DFT results

Compound	Case	Method	Remark	Result
reconstructed F-terminated a-SiO2 surface	one impact of a neutral 50 eV Ar atom, normally incident, aimed 0.56 Å from F at depth 1.4 Å and 0.92 Å from Si at depth 2.3 Å, substrate temperature 0 K, depths relative to the highest substrate atom, negative above it	r²SCAN molecular dynamics	one trajectory, not a mean; a learned potential made the glass	distance between the projectile and the closest atom at time 29.5 fs 1.76 Å; distance between the projectile and the closest atom at time 41.8 fs 2.09 Å; distance between the projectile and the closest atom at time 70.1 fs 2.15 Å; distance between the projectile and the closest atom at time 119.4 fs 2.78 Å; distance between the projectile and the closest atom at time 189.5 fs 2.76 Å; distance between the projectile and the closest atom at time 251.9 fs 2.55 Å
rearranged form of bare β-Si3N4(0001)	one impact of a neutral 25 eV Ne atom, incident along the normal, aimed at a point 0.1 Å from the highest Si atom, on a line that passes 0.10 Å from Si 0.6 Å below the top and 1.66 Å from N at the top, slab at 0 K, depths below the host's highest atom, negative above it	r²SCAN molecular dynamics	one trajectory, not a mean	distance between the projectile and the closest atom at time 0.8 fs 3.15 Å; distance between the projectile and the closest atom at time 5 fs 2.62 Å; distance between the projectile and the closest atom at time 9.3 fs 1.99 Å; distance between the projectile and the closest atom at time 13.5 fs 1.39 Å; distance between the projectile and the closest atom at time 17.2 fs 1.13 Å; distance between the projectile and the closest atom at time 25.2 fs 1.92 Å
fluorinated monoclinic HfO2(-111), with 18.3 F per nm²	one impact of a neutral 75 eV Ar atom, incident along the normal, aimed at a point 0.1 Å from the middle of the widest gap between the top atoms, on a line that passes 1.73 Å from F 1.0 Å above the top and 1.85 Å from F 0.3 Å above the top, slab at 0 K, depths below the host's highest atom, negative above it	r²SCAN molecular dynamics	one trajectory, not a mean	distance between the projectile and the closest atom at time 25.5 fs 1.91 Å; distance between the projectile and the closest atom at time 36.9 fs 1.77 Å; distance between the projectile and the closest atom at time 44.3 fs 2.57 Å; distance between the projectile and the closest atom at time 51.9 fs 3.31 Å; distance between the projectile and the closest atom at time 65.8 fs 4.09 Å